Calculated properties

Calculations on the neutral point defect Va$_{S}$ (site 5 of 5) in ordered SnPtS$_{3.5}$Te$_{0.5}$ (Cm, No. 8) (24-atom supercell) with r²SCAN yield a computed widest gap near the Fermi level of 0.331 eV and a computed gap between filled and empty levels of 0.331 eV.